{"formula": "SrZrPt2Ga2", "sg": "Imm2", "case": "at 0.5 GPa", "xc": "PBE", "V/N [A^3/atom]": 20.6}
{"formula": "Nb2S3Te", "sg": "Imm2", "xc": "PBE+D3(BJ)", "mass density [g/cm^3]": 5.502, "average distance from each atom to its closest neighbor [angstrom]": 2.511, "unit cell dimension a [angstrom]": 3.320, "b lattice parameter [angstrom]": 25.54, "lattice constant c [angstrom]": 5.832, "average Nb-site bond length (6 nearest neighbors) [angstrom]": 2.550}
{"formula": "AlCl3", "sg": "C2/m", "case": "-2% biaxial strain in the (001) plane", "xc": "PBE+D3(BJ)", "elastic strain energy [meV atom⁻¹]": 6.324, "mean in-plane normal stress in the tension-positive convention [GPa]": -2.105}
{"formula": "KFe2As2", "sg": "I4/mmm", "case": "uniaxial [110] strain of -4.5%", "xc": "rev-vdW-DF2", "net magnetization [μ_B/atom]": 0.33}
{"formula": "Co2NiIn", "sg": "I4/mmm", "case": "(001)-plane biaxial strain: +2.4%", "xc": "PBE", "V/N [A^3/atom]": 13.3}
{"formula": "KLuS2", "sg": "R-3m", "case": "(10-10)-plane biaxial strain: +1.5%", "xc": "PBEsol", "ε(0)": 12.5}
{"formula": "CsKTe", "sg": "F-43m", "xc": "PBEsol", "mass density [g/cm^3]": 3.235, "average distance from each atom to its closest neighbor [angstrom]": 3.683, "unit cell dimension a [angstrom]": 8.505, "average Te-site bond length (8 nearest neighbors) [angstrom]": 3.683}
{"formula": "MnFeAs", "sg": "P-62m", "case": "(0001)-plane biaxial strain: +2%, cell clamped out of plane", "xc": "PBEsol", "net magnetization [μ_B/atom]": 1.45}
{"formula": "TaTi2VSi4", "sg": "Pmm2", "xc": "PBEsol", "unit cell dimension a [angstrom]": 3.474, "b lattice parameter [angstrom]": 7.522, "lattice constant c [angstrom]": 4.355, "mass density [g/cm^3]": 6.420, "average distance from each atom to its closest neighbor [angstrom]": 2.551, "minimum first-shell distance around Si [angstrom]": 2.539}
{"formula": "LiBaBi", "sg": "P-62m", "case": "+2% [0001] uniaxial strain, lateral dimensions fixed", "xc": "PBE", "calculated direct band gap [eV]": 0.531}
{"formula": "RuCo2Si6", "sg": "Immm", "xc": "PBE", "unit cell dimension a [angstrom]": 3.800, "b lattice parameter [angstrom]": 5.642, "lattice constant c [angstrom]": 11.41, "mass density [g/cm^3]": 5.261, "average distance from each atom to its closest neighbor [angstrom]": 2.340}
{"formula": "GaBi", "sg": "P4/nmm", "xc": "PBE", "density of states N(E) averaged over approximately EF ± 0.4 eV [states/eV per atom]": 0.354}
{"formula": "CaCN2", "sg": "R-3m", "case": "sheared by +4.5% between the [0001] and [1-100] axes", "xc": "PBE", "wavenumber of the lowest-lying optical phonon at the Brillouin zone centre (negative if imaginary) [cm^-1]": 232.2, "one-third of the trace of the high-frequency dielectric tensor": 3.353, "direction-averaged n(0)": 1.831}
{"formula": "Ba2LaTaO6", "sg": "R-3", "xc": "PBE", "V/N [A^3/atom]": 16.6}
{"formula": "Ba2MnIr4Ge4", "sg": "Cmcm", "xc": "PBE", "maximum site-projected spin moment [μ_B]": 4.030}
{"formula": "sulvanite-type Cu3TaS4", "sg": "P-43m", "xc": "PET-OMAD-S (machine-learned potential)", "bulk elastic modulus [GPa]": 42}